{"formula": "Si0.5Ge0.5(100)-(2×1), with one H on each dimer atom, then modified (added O: 13.1 per nm²)", "case": "recoil ejection of OH from the surface, kick along the outward normal to the group OH as a whole, which has 1 O-Si bond to the surface and whose O lies 0.26 Å below the highest atom, 1.22 nm² cell at 0 K", "xc": "PBEsol on r²SCAN geometries", "remark": "not checked against measurements", "frozen-atom removal energy (to take neutral OH far away with every atom frozen) [eV]": 6.14}